Computed values

A neutral germanium self-interstitial (Ge(i)) in Ge2C in I41/amd (30-atom cell) was studied in r2SCAN, where its DOS near EF (about ±0.4 eV) equals 0.128 states/eV per atom.
Within PBEsol, a neutral Ru vacancy in MoRuIrO6 in P3m1 (36-atom cell) is found to have a DOS near EF (about ±0.4 eV) of 0.381 states/eV per atom, a spin polarization near the Fermi level of 5.73 %, a net magnetic moment of the simulation cell (spin only) of 5.272 Bohr magnetons and a maximum local spin moment of 1.151 Bohr magnetons.